DFT results

We ran r2SCAN+rVV10 on hexagonal U$_{3}$ZrSb$_{5}$ (P6$_{3}$/mcm, #193) and found that its electrons per atom (filled shells, U 6d) is 2.6, its electrons per atom (filled shells, U 5f) is 3.1, its band centre from the Fermi level (filled shells, U 5f) is -0.84 eV, its electrons per atom (filled shells, Zr 4d) is 3.1, its band centre from the Fermi level (filled shells, Zr 4d) is -2.30 eV and its electrons per atom (filled shells, Sb 5s) is 1.5.

We ran r2SCAN meta-GGA on Ca4PbSn (P4/mmm) and found that its electrons per atom (filled shells, Sn 5p) is 4.6 and its band centre from the valence band top (filled shells, Sn 5p) is -0.66 eV.

When tetragonal HfNiGe$_{2}$ (P4/nmm, #129) is calculated with r2SCAN meta-GGA, the electrons per atom (filled shells, Hf 5d) is 3.2, the band centre from the Fermi level (filled shells, Hf 5d) is -2.89 eV, the electrons per atom (filled shells, Ni 3d) is 8.9, the band centre from the Fermi level (filled shells, Ni 3d) is -2.27 eV, the electrons per atom (filled shells, Ge 4s) is 1.4 and the band centre from the Fermi level (filled shells, Ge 4s) is -9.06 eV.

When tetragonal Mg$_{2}$Ag$_{9}$Ga (P4/mmm, #123) is calculated with r2SCAN meta-GGA, the electrons per atom (filled shells, Ag 4d) is 9.9, the band centre from the Fermi level (filled shells, Ag 4d) is -5.07 eV, the electrons per atom (filled shells, Ga 4s) is 1.5, the band centre from the Fermi level (filled shells, Ga 4s) is -6.27 eV, the electrons per atom (filled shells, Ga 4p) is 2.7 and the band centre from the Fermi level (filled shells, Ga 4p) is -3.20 eV.

We ran r2SCAN+rVV10 on C17H12ClNO5 (P-1) and found that its electrons per atom (filled shells, N 2p) is 3.2, its band centre from the valence band top (filled shells, N 2p) is -6.04 eV, its electrons per atom (filled shells, Cl 3p) is 5.1 and its band centre from the valence band top (filled shells, Cl 3p) is -3.10 eV.

When tetragonal Y$_{2}$CuO$_{4}$ (I4/mmm, #139) is calculated with r2SCAN+U, the electrons per atom (filled shells, Y 4d) is 1.2, the band centre from the valence band top (filled shells, Y 4d) is -2.70 eV, the electrons per atom (filled shells, Cu 3d) is 9.2, the band centre from the valence band top (filled shells, Cu 3d) is -3.93 eV, the electrons per atom (filled shells, O 2p) is 5.0 and the band centre from the valence band top (filled shells, O 2p) is -2.23 eV.

When hexagonal GdPtP (P$\bar{6}$m2, #187) is calculated with r2SCAN meta-GGA, the electrons per atom (filled shells, Gd 5d) is 2.1, the band centre from the Fermi level (filled shells, Gd 5d) is -3.21 eV, the electrons per atom (filled shells, Gd 4f) is 7.1, the band centre from the Fermi level (filled shells, Gd 4f) is -5.41 eV, the electrons per atom (filled shells, Pt 5d) is 8.9 and the band centre from the Fermi level (filled shells, Pt 5d) is -3.98 eV.

When Ba3 O1 S1 Se1 (P2_1/m) is calculated with r2SCAN+rVV10, the electrons per atom (filled shells, S 3p) is 5.4 and the band centre from the valence band top (filled shells, S 3p) is -1.11 eV.